[ωB97X-D3(BJ)] the transition state of the gas-phase ligand exchange Ir(acac)(CO)2 + TiCl4 → IrCl(CO)2 + Ti(acac)Cl3, singlet path, step 1 of 2; acac: acetylacetonate: Ir–O distance (bond broken in the reaction) = 2.09 angstrom, Ir-O MBO (bond broken on reaction) = 0.44, Ti–Cl distance (bond broken in the reaction) = 2.30 angstrom, Ti-Cl MBO (bond broken on reaction) = 0.85, Ir–Cl separation for the bond created by the reaction = 2.58 angstrom, Ir–Cl Mayer BO (bond made in the reaction) = 0.28